DFT results

| Formula | Space group | Functional | Magnetic moment [μB/atom] |
|---|---|---|---|
| Ni5Pb | R32 | HSE06 | 0.5 |